Simulation summary

## monoclinic SrPbUO$_6$ (space group #4), spin-paired calculation
r²SCAN results
mass density: 7.18 g cm⁻³
E$_{coh}$ per atom: 5.54 eV/atom

## trigonal KAlMo$_2$O$_8$ (space group #164)
HSE06 results
calculated E$_g$^dir: 5.42 eV